SOGGA predicts that CsOsF₆ (space group #166) (shear strain of +3.6% between the [1-100] and [11-20] directions) has a lowest optical phonon at the zone centre (negative if imaginary) of -30.82 cm⁻¹.